DFT results

At the PBEsol on HSE06 geometries level, a Co-for-Al substitution (Co<sub>Al</sub>) in aluminum nitride (AlN) (charge 0, spin 2, about Cs symmetry, nucleus: Co with 4 N at 1.93 to 1.96 Å, part of the defect and with the most spin) (remark: not checked against measurements; not a gapped ground state in this method) shows a quadrupole coupling eQVzz/h of ⁵⁹Co of 31.8 MHz.